Formula	Symmetry	Functional	Result
AsCuIn₂S₂	I4̄m2	r2SCAN	formation energy from the elements -0.52 eV per atom
wulfenite (lead molybdate)	I4₁/a	HSE06	computed energy band gap 3.61 eV
3R-MoSe2	R3m	r2SCAN+rVV10	shear modulus of elasticity 34 GPa; Young's modulus (Y) 83 GPa
MnIr5	C2/m	r2SCAN	noncollinear (NCL) energy gain ΔE vs. the lowest collinear (CL) state 18.1 meV per magnetic atom; noncollinear stabilization energy with the crystal structure held fixed 17.4 meV per magnetic atom; stabilisation energy of non-coplanar magnetic order with respect to the lowest-energy planar or collinear order 0.0 meV per magnetic atom; energy gain of the lowest magnetic state found (collinear or noncollinear) over the trial's own order 42.9 meV per magnetic atom; angle between moments on the nearest non-collinearly aligned neighbours 120 deg; net magnetic moment per magnetic atom with unconstrained spin directions 0.00 μB
BeIn₂N₄Si	I4̄	r2SCAN	D_calc 5.87 g/cm3; E_hull (compound itself excluded from the hull) 91 meV/atom; cohesive energy of the solid 4.71 eV per atom
chalcopyrite LiInTe2	I-42d	the study of doping limits (r2SCAN+rVV10, against HSE06's band edges)	n-type doping limit below the CBM 0.471 eV
CuLuS₃Sr	Cmcm	r2SCAN	compression modulus 62 GPa
IrMnZr	Imma	r2SCAN	compression modulus 181 GPa